Compound & Space group & Functional & Result \\
\hline
V$_{3}$W$_{3}$Ge$_{2}$ & R32 & PBEsol & elastic constant C33 406.2 GPa; elastic constant C44 149.0 GPa; Poisson's ratio (Hill average) 0.269; longitudinal speed of sound in a polycrystal 5.812 km/s; transverse speed of sound in a polycrystal 3.269 km/s; elastic Debye temperature 449.4 K \\
Pt$_{3}$Cu$_{4}$ & R3 & PBEsol & elastic constant C33 325.5 GPa; elastic constant C44 50.30 GPa; Poisson's ratio (Hill average) 0.372 \\